{"formula": "Cr at the Σ11 (113)[1-10] symmetric tilt grain boundary in bcc Mo", "case": "one solute atom per 0.99 nm²", "xc": "DFT (r2SCAN)", "remark": "not checked against measurements", "FS segregation energy with the solute in its most stable site on either fracture surface, substitutional site in bulk Mo as zero (negative = bound) [eV]": -0.69}